Formula, System, Method, Remark, Result
unsupported 8-cation-layer (101) slab cleaved from ferroelectric o-ZrO2 (Pca21), "polar axis c, with 1 × (O replaced by N on the positive face and O replaced by F on the negative face) per 37 Å² cell", HSE06 on r2SCAN+rVV10 geometries, not checked against measurements; the bare film is only metastable, "energy change from the bare film (per pair of charges put on the faces, taking up HF and NH3 and giving off H2O, negative if favorable) -0.574 eV; change in ionization potential relative to the bare film (from the bulk VBM, averaged over both surfaces) 0.17 eV"
unsupported 8-cation-layer (011) slab cleaved from ferroelectric o-Hf0.5Zr0.5O2 (Pca21), "polar axis c, Hf and Zr in alternate planes, with 3 H2O taken up on each face and 1 × (H⁺ taken off on the positive face and H⁺ added on the negative face) per 37 Å² cell", one-shot HSE06 on r2SCAN+rVV10 orbitals and geometries, not checked against measurements; the bare film is only metastable, H2O adsorption energy per cell relative to the bare film (negative = favorable) -7.999 eV